crystal & symmetry & case & method & remark & result & experiment \\
\hline
ScMgAu$_2$ & P4/mmm, No. 123 & - & r2SCAN & - & line resistivity at 8 nm linewidth and 300 K (square cross-section, r2SCAN) 16.9 μΩ·cm & - \\
LiBe$_2$BO$_4$ & Pc, No. 7 & - & r2SCAN & - & formation energy from the elements -2.73 eV/atom & - \\
MgIn$_2$SnO$_6$ & R3, No. 146 & - & HSE06 & - & formation energy from the elements -1.86 eV/atom & - \\
Mn$_4$B$_6$O$_{13}$ & I$\bar{4}$3m, No. 217 & temperature: 300, grain: 20 & Boltzmann equation in r²SCAN+U & without scattering by spins & Tr(κ$_{ph}$)/3 at 300 K from the phonon Boltzmann equation at the r2SCAN+U level 16.71 W/m·K; smallest principal value of the lattice thermal conductivity tensor at 300 K from the Boltzmann transport equation with r²SCAN+U 16.71 W/m·K; r2SCAN+U Boltzmann-transport phonon thermal conductivity anisotropy factor (highest/lowest direction) at T = 300 K 1.00; r2SCAN+U direction-averaged lattice thermal conductivity κ$_L$ for 20 nm grains at 300 K 4.5 W/m·K & - \\
Au$_3$Si$_4$P$_4$H & P6$_3$mc, No. 186 & - & r2SCAN & - & bulk modulus B$_0$ 61 GPa & - \\
ScNb & Pm-3m & (110) surface & r2SCAN & - & surface formation energy 1.42 J/m2 & - \\
Na$_2$WO$_3$(TeO$_3$) & P2$_1$3, No. 198 & - & HSE06 & - & theoretical smallest valence-to-conduction band separation at the same k-point 4.89 eV; theoretical density 4.99 g cm⁻³ & - \\
PtSiS & P2$_1$3, No. 198 & - & HSE06 & - & mean atomic volume 16.1 Å³ per atom & - \\
ordered K$_{0.5}$Na$_{0.5}$O & P6$_3$/mmc, No. 194 & (10$\bar{1}$1) facet, another termination & r2SCAN & may be polar & surface formation energy 0.64 J/m2 & - \\
LiCaN & Pca21 & - & r2SCAN & - & mean atomic volume 14.2 Å³ per atom & - \\
Ti$_2$BS & P6$_3$/mmc, No. 194 & spin-orbit: if heavy & r2SCAN & - & line resistivity at 8 nm linewidth and 300 K (square cross-section, r2SCAN with any spin-orbit coupling correction) 28.7 μΩ·cm & - \\
BeTe & F$\bar{4}$3m, No. 216 & - & HSE06+D3, of the electrons alone, at long wavelengths & - & optical refractive index 2.628; optical birefringence 0.000 & refractive index 2.65 (at 589 nm) \\
filled skutterudite LaRu$_4$P$_{12}$ & - & - & r2SCAN & - & root-mean-square Fermi speed ⟨v_F²⟩^(1/2) 2.12 10⁵ m/s & - \\
Zn2GeSiAs4 & P2221 & - & HSE06 & - & formation energy from the elements -0.25 eV/atom & - \\
Pd$_2$Be$_3$B & P6$_3$/mmc, No. 194 & - & r2SCAN & - & theoretical density 7.26 g cm⁻³; energy relative to competing phases 184 meV/atom; energy of cohesion 4.54 eV/atom; DOS at E$_F$ 0.33 per eV per atom & - \\
HgAsP & Pna2$_1$, No. 33 & temperature: 600, bands: hse06, carriers: holes, doping: 19 & AMSET without the carriers' screening of phonons (r²SCAN's bands fitted to HSE06's, with spin-orbit coupling) & - & μ$_h$ (AMSET, 600 K) 44 cm²/(V s); hole mobility μ$_h$ at 600 K along the second-highest-mobility axis (AMSET) 36 cm²/(V s); POP share of the total hole scattering rate at 600 K (pure crystal) 90 %; hole POP scattering rate at 600 K (undoped crystal) 80.1 per ps; AMSET-calculated mobility at 600 K for a hole concentration of 10¹⁹ cm⁻³ 39 cm²/(V s); σ (p = 10¹⁹ cm⁻³, 600 K, AMSET) 63 S/cm & - \\
Na$_4$Cu$_6$O$_5$ & P31c, No. 159 & temperature: 300 & Boltzmann equation in the hybrid HSE06 & - & direction-averaged lattice thermal conductivity κ$_{lat}$ at 300 K from the HSE06 phonon BTE 0.94 W/m·K; HSE06-BTE phonon thermal conductivity at 300 K, minimised over all directions 0.91 W/m·K; lattice thermal conductivity anisotropy ratio κ$_{max}$/κ$_{min}$ at 300 K (BTE, HSE06) 1.10; average frequency-normalised phonon broadening at 300 K at the HSE06 level 6.8 %; relative coherence contribution to the lattice thermal conductivity at 300 K (HSE06) 38 % & - \\
ThHg2 & P63/mmc & - & r²SCAN with the coupling to phonons & - & linear specific heat coefficient at the r2SCAN level 2.97 mJ/(mol K²) & - \\
NaAlCr$_4$O$_8$ & F$\bar{4}$3m, No. 216 & - & r²SCAN+U & - & mean atomic volume 10.4 Å³ per atom & - \\
Li$_3$Ir$_2$ & P6$_3$/mmc, No. 194 & - & PBEsol & - & magnetic moment per atom 0.00 μB/atom & - \\
Sb$_2$SiO$_5$ & Cmc2$_1$, No. 36 & - & r²SCANh & - & magnetic moment per atom 0.00 μB/atom & - \\
Cs$_4$CdGa$_{12}$Sb$_6$P$_4$ & I$\bar{4}$3m, No. 217 & temperature: 900, bands: hse06, carriers: electrons, doping: 19 & strained cells' levels (r²SCAN, without spin-orbit coupling) & - & deformation potential Ξ of the conduction band 3.2 eV & - \\
Cu$_7$Ag & Fm$\bar{3}$m, No. 225 & - & r2SCAN & - & mean atomic volume 12.2 Å³ per atom & - \\
Hf$_2$WTe$_2$ & I4/mmm, No. 139 & - & r²SCAN+rVV10 & - & magnetic moment per atom 0.00 μB/atom & - \\
ordered Ge$_{0.5}$Si$_{0.5}$O$_2$ & Cmmm, No. 65 & - & DD-r²SCANH with spin-orbit coupling & - & offset of the lowest direct gap above the band gap computed with DD-r²SCANH 0.00 eV & - \\
LiY3MgAs4 & R3m & - & r²SCAN+rVV10 & without scattering by electrons; metallic, and in good metals electrons carry most of the heat; the lattice part leaves out scattering by electrons, so may be too high & r2SCAN phonon thermal conductivity in the a direction at 300 K from Boltzmann transport theory 12.85 W/m·K; BTE-calculated b-direction phonon thermal conductivity κ$_{ph}$ at 300 K in r2SCAN 12.85 W/m·K; lattice thermal conductivity along [001] at 300 K obtained by solving the BTE with r2SCAN force constants 7.58 W/m·K; κ$_L$ (avg., isotopically pure, 300 K, r2SCAN-BTE) 11.20 W/m·K; lattice contribution to the thermal conductivity at 300 K, maximized over direction (Boltzmann equation, r2SCAN functional) 12.85 W/m·K & - \\
AlMoO3 & P21/m & - & HSE06 with independent particles, at long wavelengths & - & zero-frequency IPA birefringence from the HSE06 band structure 0.149; n(0) (HSE06, IPA) 1.98 & - \\
Zr$_2$TiO$_6$ & P4$_2$/mnm, No. 136 & - & HSE06 & - & static relative permittivity 72.1 & - \\
TlGeTe2 & Pbam & (210) surface & r²SCAN+rVV10 & may be polar & surface formation energy 0.25 J/m2 & - \\
BaTe3 & P-421m & - & r²SCAN+rVV10 & - & theoretical density 6.14 g cm⁻³; energy relative to competing phases -9 meV/atom; energy of cohesion 3.49 eV/atom & - \\
LiCu$_4$Sn & F$\bar{4}$3m, No. 216 & - & r2SCAN & - & root-mean-square Fermi speed ⟨v_F²⟩^(1/2) 6.67 10⁵ m/s; a-axis plasma frequency 6.33 eV; b-axis plasma energy ħω_p 6.33 eV; plasma frequency along the c axis 6.33 eV & - \\
Au2Bi3 & P63/mmc & (11-23) surface & r²SCAN+rVV10 & - & surface formation energy 0.64 J/m2 & - \\